Simulation summary

[HSE06 on r²SCAN geometries] a-In–Ga–Zn–O with cation ratio In:Ga:Zn = 3:2:1, In atom (neighbours O at 2.08, 2.15, 2.15, 2.27 and 2.55 Å; nearest metal Zn at 3.13 Å; 2.15 Å from the defect) with the most spin in its sphere at an O vacancy (charge +1; the missing O was bonded to 2 In and 2 Ga; nearest metals In at 2.1 Å, Ga at 2.3 Å, In at 2.3 Å, Ga at 2.4 Å and In at 3.0 Å) (remark: not checked against measurements; a learned potential made the glass; it may ionize in a larger cell; this method's Ga and In couplings were 30 to 70% too small in two measured radicals; the isotropic part lacks core polarization; this form is never the stable one in HSE06): ¹¹⁵In Fermi contact hyperfine coupling = 3847 MHz, ¹¹⁵In A-tensor principal value (smallest by absolute value) = 3788 MHz, middle eigenvalue of the In-115 hyperfine matrix (ordered by magnitude) = 3789 MHz, A_max(¹¹⁵In) (hyperfine principal value of largest magnitude) = 3964 MHz
[detailed balance with unit sticking on rev-vdW-DF2] SiI2 adsorbed on Ni/Si-terminated NiSi(111) (remark: this method missed its lab check on binding energies; the surface itself rearranges; a bond is so stretched that an adsorbate may be little more than its pieces; some starts fell apart, so it may be short-lived): log10(k_d/s⁻¹) for desorption at 200 °C = -11.0, log10(k_d/s⁻¹) for desorption at 300 °C = -6.1, log10(k_d/s⁻¹) for desorption at 400 °C = -2.7
[r²SCAN] a regular Ga-O bond near the interface of amorphous Al2O3 on amorphous InGaZn4O7, 0.3 Å into the amorphous InGaZn4O7 from interface 1, total charge 0, reaction: Ga-O + H2 → Ga-H + H-O (remark: one path at one site in one model; an end point may not be fully relaxed; not checked against measurements): activation energy of the forward reaction = 0.98 eV
[scalar-relativistic r²SCAN] an isolated pair of neutral Ne and Hf atoms, lowest electronic state found, relative to the separate atoms (remark: not checked against measurements): pair potential V(r) at r = 0.25 Å = 6889.7 eV, pair potential V(r) at r = 0.3 Å = 4440.7 eV, pair potential V(r) at r = 0.35 Å = 2941.1 eV, pair potential V(r) at r = 0.4 Å = 2022.0 eV, pair potential V(r) at r = 0.45 Å = 1437.2 eV, pair potential V(r) at r = 0.5 Å = 1044.9 eV
[r²SCAN+rVV10] SbI3 adsorbed on α-cristobalite SiO2(101) with 4.9 single silanols per nm², coverage 0.61 per nm², intact: adsorption-induced deformation energy of the surface = 0.16 eV, adsorbate deformation energy = 0.03 eV, interaction energy of the deformed adsorbate and surface = -0.98 eV, non-local van der Waals contribution to the adsorption energy = -0.40 eV, adsorption ΔZPE = 0.01 eV, maximum harmonic frequency of the adsorbate = 194 cm^-1
[B2GP-PLYP-D3(BJ)//ωB97X-D3(BJ)] MoO(OH)⁻ + OH channel of dissociative attachment to MoO(OH)₂ in the gas phase (remark: not checked against measurements; a ground state's spin is unsure): 0 K thermochemical threshold energy = 3.42 eV
[r²SCAN] H at the Mo/α-Al₂O₃ coincidence phase boundary, (110) plane of Mo against the Al-terminated (0001) plane of α-Al₂O₃, most stable interstitial site, 0.77 nm² per solute atom, 11:4 coincidence of surface unit cells, 7.1° in-plane rotation, strain in Al₂O₃ of 2.4% and -3.9% (remark: not checked against measurements; an idealized interface, with no sites tried inside the Al2O3; the cell's two interfaces act on each other across the thin layer): solute binding energy relative to an interstitial site in bulk Mo, negative if bound = -1.23 eV
[r²SCAN on r²SCAN+rVV10 geometries] MgO with a hydroxylated (111) face carrying bridging OH at an areal density of 13.1 nm⁻², Cl atom (bonded to Hf; accepting an H bond from O; one of 4 alike) of intact adsorbed HfCl4, adsorbed at an areal density of 1.09/nm²: ground-state Bader charge of Cl = -0.67 e, Bader charge on Cl in the core-hole state, including the charge of the hole = 0.06 e, Bader electrons gained by the adsorbate upon core-hole creation (overestimates the charge transfer) = 0.17, peak-to-peak variation of the initial-state chlorine 2p3/2 shift among like atoms = 0.09 eV
[transition-state theory on HSE06-D3(BJ)//r²SCAN+rVV10] NH₂/NH-terminated β-Si₃N₄(0001) (6.0 NH₂/nm², 6.0 NH/nm²), etch step (*N)2(*NH)Ge(NH2) + HF(g) + H2O(g) → (*N)2(*NH)GeF + H2O(g) + NH3(g) (HF replacing NH2, with H2O as the proton's relay; Ge in place of the reacting Si atom), A_cell = 1.50 nm² (remark: r2SCAN+rVV10 missed its lab check on barriers): log10 k (k in s⁻¹, reaction from the adsorbed state, 25 °C) = -3.5, log10 k (k in s⁻¹, reaction from the adsorbed state, 250 °C) = 3.2, log10 k (k in s⁻¹, reaction from the adsorbed state, 600 °C) = 6.8
[RPBE + transition-state theory with a kT/h prefactor] Ga DB (As_2O back-bonded) near Al₂O₃/In₀.₅Ga₀.₅As(001) with cation termination, 0.5 Å into the In0.5Ga0.5As from interface 2, the lower cation-terminated (001) face of In0.5Ga0.5As against Al2O3, total charge 0, reaction: among the atoms of Ga• + HF, a step that breaks In-As, In-F, Al-O and O-H and forms Ga-F, In-H and Al-F (remark: one path at one site in one model; a more direct path may be much lower; the products have a lower arrangement; not checked against measurements): log10(k_rev/s⁻¹) with zero-point energy correction at 125 °C = 10.7, log10(k_rev/s⁻¹) with zero-point energy correction at 400 °C = 11.9
[ωB97X-D3(BJ)] gaseous Sc(OMe)⁻, doublet, anion of: methoxoscandium: Hirshfeld charge of the scandium atom = -0.57 e, Hirshfeld (stockholder) charge of coordinated methoxide = -0.43 e, Sc Hirshfeld spin population = 0.99, Hirshfeld spin pop. on OMe = 0.01
[ωB97X-D3(BJ)] gaseous SnHI2⁻, singlet, anion of: hydridodiiodotin: Hirshfeld charge of the tin atom = -0.03 e, Hirshfeld charge of the hydrogen atom = -0.17 e, Hirshfeld charge q(I) per atom = -0.40 e
[scalar-relativistic LDA] an isolated pair of neutral K and Pd atoms, lowest electronic state found, head-on collision, by centre-of-mass energy (remark: not checked against measurements): minimum approach distance at an energy of 1000 eV = 0.578 Å, minimum approach distance at an energy of 3000 eV = 0.3947 Å
[r²SCAN+rVV10//rev-vdW-DF2] CCCC(ads) → 2 C2(ads) on NiSi₂(111) with Si termination (remark: the same calculation in rev-vdW-DF2 missed its lab check; the surface itself rearranges): intrinsic activation energy of the surface step, from the adsorbed reactant = 0.75 eV
[ωB97X-D3(BJ)] gaseous Ta(NtBu)Cl, name: (tert-butylimido)chlorotantalum: zero-point energy E_ZP = 3.488 eV
[r²SCAN] purple gold (No. 225), cubic fluorite phase, [111] tensile loading, zero lateral and shear stresses: true stress at 1% tensile strain = 1.33 GPa, true stress at 2.5% tensile strain = 3.25 GPa, true stress at 5% tensile strain = 6.49 GPa, true stress at 7.5% tensile strain = 9.63 GPa, true stress at 10% tensile strain = 12.2 GPa, true stress at 12.5% tensile strain = 14.3 GPa
[RPBE//rev-vdW-DF2] CH3CH2CH2C adsorbed on Si-terminated ZrSi2(021) (axes c < a < b) (remark: the same calculation in rev-vdW-DF2 missed its lab check): formation energy relative to CH₄(g) and H₂(g) = 3.67 eV
[r²SCAN+rVV10 on rescaled PBEsol geometries] nickel monoaluminide (No. 221), step edge parallel to [11̄0] between (110) terraces, no reconstruction, monolayer-high (remark: this method missed its lab check): step line energy normalised by that of a step running along [001] = 1.17, step formation energy β per unit length extrapolated to infinite terrace width from 5.7–14.3 Å wide terraces = 118.6 meV/Å
[r²SCAN+rVV10] bare W(110), tricarbonyl(cycloheptatriene)molybdenum adsorbed, 1.13 nm² cell (remark: the adsorbed molecule has a nearly broken bond): shortest adsorbate–surface Mo–W distance (Mo of the adsorbate, W of the surface) = 2.71 Å, shortest adsorbate–surface C–W distance (C of the adsorbate, W of the surface) = 2.13 Å, shortest adsorbate–surface O–W distance (O of the adsorbate, W of the surface) = 2.07 Å, max. Δd/d_0 of the molecule's Mo-C bonds on adsorption = 55 %, total Bader charge of the adsorbed molecule = -2.95 e
[r²SCAN] ruthenium metal (No. 194), S solute atom at an Ru lattice site, coherent TB on (101̄1),: Q_Bader of S on the tighter site of the fault plane = -0.61 e, S nearest-neighbour distance at the tighter fault-plane site = 2.384 Å, Bader charge of S far from the fault = -0.56 e, d_NN(S) far from the fault = 2.334 Å, relaxation volume at a bulk-like site far from the fault plane = 1.5 Å^3
[B3LYP-D4/C-PCM] the first transition state in the aqueous cleavage of the Si-N bond of Si(NH2)3-NH2 (a cluster model of silicon nitride) by HF with H3PO4, 3 further explicit waters, etchant at 1 mol/L, its parts already together, associative path; at this point: Si-F forms: Si(central)–N(leaving) bond length = 1.833 Å, magnitude of the unstable-mode frequency = 142 cm^-1, silicon–fluorine separation along the forming bond = 2.398 Å, forming bond–leaving group bond angle = 73 °
[ωB97M-V//ωB97X-D3(BJ)] the gas-phase protolysis Al(CH3)3 + HCl → Al(CH3)2Cl + CH4: ΔH of reaction at 298 K = -173.7 kJ/mol, reaction Gibbs energy Δ_rG at 100 °C and 1 bar = -172.3 kJ/mol, reaction Gibbs energy Δ_rG at 200 °C and 1 bar = -172.0 kJ/mol, reaction Gibbs energy Δ_rG at 300 °C and 1 bar = -171.5 kJ/mol, reaction Gibbs energy Δ_rG at 400 °C and 1 bar = -170.9 kJ/mol
[r²SCAN+rVV10] clean strained-Si (001) surface (2×1, +3.0% in-plane strain), reaction Al (adatom) + Si (top layer) → Al (top layer) + Si (adatom) (incorporation of an adatom), in-plane supercell area 2.51 nm² (remark: a bare dimer is flat rather than buckled in some state; on this stretched face a flat dimer may be lower): bond length averaged over the top-layer Al atom's bonds to the host lattice = 2.45 Å
[harmonic transition-state theory on rev-vdW-DF2] the reaction TaCp(CO)2* → Ta(CO)2* + (Cp)* on Si-terminated TaSi2(10-12) (remark: this method missed its lab check on barriers; the surface itself rearranges; DFT didn't follow the whole path): log10 k_fwd (s⁻¹) at 200 °C = -11.5, log10 k_fwd (s⁻¹) at 300 °C = -7.3, log10 k_fwd (s⁻¹) at 400 °C = -4.4, base-10 logarithm of the per-site reverse rate constant in s⁻¹ at 300 °C and unit coverages = 0.7